[rev-vdW-DF2//r2SCAN+rVV10] atomic F adsorbed on α-cristobalite SiO2(101) with 4.9 NH2 per nm², coverage of 0.61 nm⁻² (remark: not checked against measurements; the surface is metastable, as it has a lower form; at best metastable, as a reacted form is lower in r2SCAN+rVV10): adsorption energy (negative if bound) = -1.89 eV, adsorption energy (against half a free F2 molecule) = -0.71 eV